DFT results

crystal & symmetry & system & theory & electron affinity [eV] \\
\hline
CaCdF4(101) surface & P4/mmm & 9.5 Å thick film & PBE & 3.9 \\
MoS4W & C2/m & 2D form, layer count 2 & vdW-DF-cx & 4.3 \\